[r²SCAN] Li2MoO4 (space group #148): bulk modulus B_0 = 47 GPa
[r²SCAN] BLu (space group #63): bulk modulus B_0 = 81 GPa
[PBEsol] α-NaO3V (space group #15): bulk modulus B_0 = 33 GPa
[r²SCAN] B2LaLuO6 (space group #2): bulk modulus B_0 = 87 GPa
[r²SCAN] AsNi9Si2 (space group #123): bulk modulus B_0 = 228 GPa
[r²SCAN] FHMgO5Pt2 (space group #176): bulk modulus B_0 = 48 GPa
[r²SCAN] cubic MnO4V2: bulk modulus B_0 = 177 GPa
[r²SCAN+rVV10] Hg3Te2Se (space group C2): bulk modulus B_0 = 24 GPa
[r²SCAN+rVV10] La5RhTe4 (space group #111): bulk modulus B_0 = 57 GPa
[r²SCAN+rVV10] ordered CoSb2.25As0.75 (space group #148): bulk modulus B_0 = 102 GPa
[r²SCAN+rVV10] AlGe2Te3Zr3 (space group #25): bulk modulus B_0 = 94 GPa
[r²SCAN] Cu6Si (space group Cmcm): bulk modulus B_0 = 165 GPa
[r²SCAN+rVV10] In4As3Se (space group I-42m): bulk modulus B_0 = 51 GPa
[r²SCAN] Ba2O6ScW (space group #225): bulk modulus B_0 = 165 GPa
[r²SCAN+rVV10] In7Pd6Rh2Zn (space group #227): bulk modulus B_0 = 153 GPa
[r²SCAN] BaO3Pt (space group #221): bulk modulus B_0 = 163 GPa
[r²SCAN+rVV10] BiCs2S4Y (space group #13): bulk modulus B_0 = 45 GPa
[r²SCAN] KNa3Ba4B24Se4 (space group C2): bulk modulus B_0 = 71 GPa
[r²SCAN+D4] Bi2Hg3Sb2 (space group #166): bulk modulus B_0 = 27 GPa
[r²SCAN] AgNa3Pd12 (space group #229): bulk modulus B_0 = 120 GPa
[r²SCAN] Cu2K2S4Ti (space group #132): bulk modulus B_0 = 37 GPa
[r²SCAN+rVV10] BiFMo2O7 (space group #2): bulk modulus B_0 = 52 GPa
[r²SCAN+rVV10] MgZn5Ga3Sb3N12 (space group Pc): bulk modulus B_0 = 163 GPa
[r²SCAN] Hf6N8Ti (space group #2): bulk modulus B_0 = 237 GPa
[r²SCAN+rVV10] Cu3Be2Ga3Te8 (space group P-4): bulk modulus B_0 = 59 GPa
[r²SCAN] ZrAu (space group P4mm): bulk modulus B_0 = 136 GPa
[r²SCAN+U] MgNiO8Pt3 (space group #166): bulk modulus B_0 = 101 GPa
[r²SCAN+U] Cl4K2Ti (space group #55): bulk modulus B_0 = 23 GPa
[r²SCAN] Bi3Mn3O11 (space group #201): bulk modulus B_0 = 171 GPa
[r²SCAN] CoFeMnTi (space group #216): bulk modulus B_0 = 126 GPa
[r²SCAN] AlCuMo2O8 (space group #2): bulk modulus B_0 = 22 GPa
[r²SCAN+rVV10] Br2S2Ta (space group #12): bulk modulus B_0 = 28 GPa